- iridium monosilicide in #62, 0.2 atomic percent excess iridium: RPBE + dilute-defect thermodynamics (remark: the same calculation in r2SCAN missed its lab check on diffusion in compounds; the perfect crystal would probably distort at 0 K; a lower path may exist; the crystal distorts easily, so it may depend on the cell; may not be converged with the cell's size) Ea,eff(V_Ir, ∥b, 300 °C), formation + migration 5.26 eV, Ea = E_f + Em for diffusion along [010] mediated by Si antisite-vacancy pairs at 300 °C, effective value 9.53 eV, effective Ea of diffusion by the divacancy mechanism at 300 °C, b direction, sum of formation and migration energies 4.24 eV
- Si(100)-(2×1):H with H–Si–Si–H dimers, C atom (in C9H17HfN2; bonded to 3 H and N; one of 4 alike) of the adsorbed product of the step Si-H* + HfCp(NMe2)3 → Si-Hf(C5H5)(NMe2)2* + HNMe2, coverage 0.85 × 10¹⁴ cm⁻²: HSE06 ΔSCF on r²SCAN+rVV10 geometries (remark: its lab check passed, but had no case like this; the product may have lower forms) C 1s binding energy (referenced to the vacuum level of the adsorbate-free surface, calibrated to one measured line) 290.72 eV
- zinc-blende ZnS, N_{S}, charge-state-specific ground-state geometry: r²SCAN (remark: not checked against measurements) ΔV_rel (q = -1, EF = EV) -19.6 Å^3, relaxation volume in charge state -1 with the Fermi level at the conduction band minimum -29.0 Å^3, change in formation energy per unit tensile biaxial strain in the (001) plane for charge state -1 with the Fermi level at the valence band maximum 77 meV/%, linear coefficient of E_f(ε) for uniaxial stress in the [110] direction, ε > 0 in tension, charge state -1, εF at the VBM 40 meV/%
- Ag in place of one Si atom in the top plane of the Si-terminated C54-TiSi2(111) surface, axes a < b < c, Ag relaxes off the site: BEEF-vdW on rescaled rev-vdW-DF2 geometries (remark: the same calculation in rev-vdW-DF2 missed its lab check on pure metals; the clean surface is partly reconstructed) substitution energy of Ag for Si relative to bulk Ag and bulk Si 0.58 eV, segregation energy relative to the equivalent site 4.4 Å below the surface (negative if this site is favored) -1.58 eV
- InGaZnO4 (amorphous, quench rate = 270 K/ps), O atom (bonded to 1 In, 1 Ga and 1 Zn; 2.67 Å from the defect) at an O vacancy (charge +2; the missing O was bonded to 2 In and 2 Zn; nearest metals In at 2.2 Å, In at 2.4 Å, Zn at 2.7 Å, Zn at 2.9 Å and Zn at 3.1 Å): LAK on r²SCAN geometries (remark: such values missed their lab check; a learned potential made the glass) electric quadrupole coupling constant C_Q of the O-17 nucleus 5.56 MHz
- nickel monosilicide in #62, diffusion of interstitial Zn, c > a > b: PBEsol on r²SCAN geometries (remark: not checked against measurements) migration energy along [010] 1.38 eV, migration energy in the (100) plane 1.68 eV, migration barrier in all three dimensions 1.70 eV, solution energy at the highest saddle point, relative to bulk Zn 3.71 eV
- amorphous HfO2 with 6.7×10¹⁴ OH/cm², reaction O-H* + HfCpCl3 → O-Hf(C5H5)Cl2* + HCl (HfCpCl3 = trichloro(cyclopentadienyl)hafnium) at a full inhibitor layer of (dimethylamino)trimethylsilane (bound by SiMe3(NMe2) + H* → SiC3H9* + C2H7N; 2.5 per nm²), less one molecule per cell,, A = 1.19 nm² per cell: r²SCAN+rVV10 (remark: one patch of a glass that a learned potential made) d(H–Cl) of the reacting pair at the TS 1.41 Å, d(Hf–O) of the reacting pair at the TS 2.01 Å, d(O–H) of the reacting pair at the TS 1.42 Å, d(Hf–Cl) of the reacting pair at the TS 3.12 Å
- decomposition of surface-bound CH3CCH2 to surface-bound CH3CCH and hydrogen adatom on Mo(110): harmonic transition-state theory on r²SCAN+rVV10//rev-vdW-DF2 (remark: the same calculation in rev-vdW-DF2 missed its lab check on barriers; no saddle, as the path falls straight to the products) lg(k_rev/s⁻¹) at 300 °C, site-normalised, unit coverages 1.2
- HfO2:Ce (Pca2₁, Ce on 3.12% of cation sites), at zero stress, single quasirandom Hf31CeO64 supercell without domain walls, tensor axes: 1 long axis, 3 along P (P = 0 in fluorite): r²SCAN+rVV10 (remark: not checked against measurements) piezoelectric stress coefficient e33 -1.46 C/m², piezoelectric stress coefficient e31 -1.55 C/m², piezoelectric stress coefficient e32 -1.46 C/m², piezoelectric stress coefficient e15 -0.22 C/m², piezoelectric stress coefficient e24 0.64 C/m²
- amorphous In-Ga-Zn oxide (In:Ga:Zn = 3:1:1), In atom (bonded to 5 O at 2.09 to 2.28 Å), defect-free, quenched sample 3: HSE06 on r²SCAN geometries (remark: such values missed their lab check, which had only other elements; a learned potential made the glass) ¹¹⁵In nuclear quadrupole coupling constant (C_Q) -145 MHz
- clean (100)-oriented TiN surface, reaction Ru(chd)(CO)3 → C9H7O3Ru* + H* (by C-H scission, on the surface's metal atoms; Ru(chd)(CO)3 = tricarbonyl(1,3-cyclohexadiene)ruthenium) at a full inhibitor layer of butanal (bound by butanal → C4H7O* + ½ H2; 5.6 per nm²), less one molecule per cell,, cell footprint 1.78 nm², gas pressure set to 10 Pa: transition-state theory on optB88-vdW//r²SCAN+rVV10 (remark: not checked against measurements; a product has no bond to the surface, and might desorb; its electronic state is in doubt; with estimated vibrations) decadic logarithm of the reverse reaction rate constant, k in s⁻¹, at 250 °C 10.0
- aqueous cleavage of the Hf-O bond of Hf(OH)3-OTi(OH)3 (a cluster model of doped or mixed HfO2) by HF, explicit solvation by 3 further H2O, 1 mol dm⁻³ etchant, mechanism in which the metal first coordinates the new ligand: ωB97M-V/C-PCM//B3LYP-D4 (remark: this method missed its lab check; includes the metal's uptake of water; the metal may hold too few waters; forms with a further bridge, which can be much lower, were left out) product-complex free energy at 25 °C, referenced to the free reactants -87.7 kJ/mol
- gallium monophosphide in #216, Sn substituting for P at the (110) antiphase boundary, translated along the interface relative to the ideal geometry, total charge -1: r²SCAN (VASP) (remark: not checked against measurements; the reference site may not be converged) E_seg at the site nearest the fault plane, negative for binding -0.599 eV
- α-quartz SiO2(0001) with a geminal silanol density of 9.7 nm⁻², surface O atom (bonded to H and Si, and to Al of the adsorbate; donating an H bond to O; 0.1 Å below the adsorbate-free surface's top heavy atom) beside intact adsorbed AlMe3, coverage 0.70 × 10¹⁴ cm⁻²: r²SCAN on r²SCAN+rVV10 geometries ground-state q_Bader(O) -1.57 e, final-state Bader charge of O, including the core-hole charge -0.93 e
- polar orthorhombic (Pca21) ZrO2 with Ce on 12.5% of the cation sites, (111) film at 0% biaxial strain, one quasi-random Zr28Ce4O64 cell, single domain, axis 1 the long one and 3 along the polarization as counted from fluorite: r²SCAN (remark: not checked against measurements) effective d33 of a film clamped by its substrate, along the film normal -2.92 pm/V
- O vacancy with 2 added H atoms near the amorphous SiO2/amorphous InGaZnO4 interface, 6.4 Å into the a-InGaZnO4 from interface 1: HSE06 (remark: one site in one model; one charge is only metastable; the glass itself may hold the carrier; the passivant doesn't stay bonded at the defect; includes a wider rearrangement of the stack; an unsure charge correction; its depth differs with its charge; this method missed its lab check) ε(+4/+2) − E_VBM, a-InGaZnO4 2.84 eV